Computed values

We ran MACE-MPA-0 (machine-learned potential) on La2RhCd4Ge2 (space group I4/mmm) and found that its softest optical mode frequency at q = 0 (negative if unstable) is 42.96 cm⁻¹.
We ran GFN1-xTB (tight binding) on PtNb2S6 (space group C2/m) (+1.2% biaxial strain in the (001) plane) and found that its average DOS within approximately ±0.2 eV of the Fermi level is 0.244 states/eV per atom.
When MnTeS2 (space group R-3m) (+2% biaxial strain in the (0001) plane, other dimensions held) is calculated with r²SCAN, the net magnetization is 1.1 μB/atom.
When Ti2TaC (space group P63/mmc) (at 10 GPa) is calculated with GGA-PBEsol, the average DOS within approximately ±0.2 eV of the Fermi level is 0.860 states/eV per atom.
We ran MACE-MPA-0 (machine-learned potential) on ordered PtPdGe0.5Si1.5 (space group Pm) and found that its softest optical mode frequency at q = 0 (negative if unstable) is 45.96 cm⁻¹.
When Zr4WC4 (space group I4/m) is calculated with MS1, the cell volume per atom is 14 Å^3/atom.
When CoRhNi4Al8 (space group P2/m) is calculated with GGA-PBEsol, the formation energy from the elements is -0.7 eV per atom.
When BaYLiTe3 (space group P2_1/m) (on the lattice of BaYLiSe3) is calculated with evGW0@r2SCAN, the calculated smallest direct gap is 1.235 eV.
When Ni3PdSn3 (space group Cm) is calculated with GGA-PBEsol, the formation energy from the elements is -0.2 eV per atom.
We ran r²SCAN on NiAs-type PtSb (space group P63/mmc) and found that its Debye temperature derived from elastic moduli is 199.8 K.
We ran GGA-PBEsol on CrAu7 (space group P4/mmm) and found that its average DOS within approximately ±0.2 eV of the Fermi level is 0.322 states/eV per atom, its spin polarisation in the vicinity of the Fermi level is -7.16 % and its largest local spin magnetic moment μ_spin is 3.606 μB.
When LiAgPb2S3 (space group Cm) is calculated with PET-MAD-S 1.6 (machine-learned potential), the formation energy from the elements is -0.7 eV per atom.